Simulation summary

r2SCAN gives orthorhombic CrIr5 (space group Cmmm, no. 65) a lightness (L*) of 87, a CIELAB a* of 0.00, a CIELAB yellow-blue coordinate b* of 0.00 and a CIELAB chroma C* of 0.00.